Computed values

Crystal; Space group; Theory; Result
monoclinic CPNF2; P2_1/m, No. 11; r²SCAN+rVV10; "density 2.05 g/cc; signed distance to the hull of all other phases (positive above) 605 meV per atom; atomisation energy per atom 4.53 eV/atom"
Li6Co3I14; P2/m; r²SCAN+rVV10; magnetization M 0.00 Bohr magnetons per atom